Computed values

hexagonal GaN, Fe_Ga-F_N complex, charge +1, spin 2, about Cs symmetry, nucleus: Ga with 4 N at 1.91 to 1.95 Å, 3.31 Å from the atom with the most spin by DD-PBE0 on HSE06 geometries → ⁶⁹Ga quadrupole coupling constant -9.16 MHz, net unpaired spin inside the atomic Voronoi polyhedron 0.009 electrons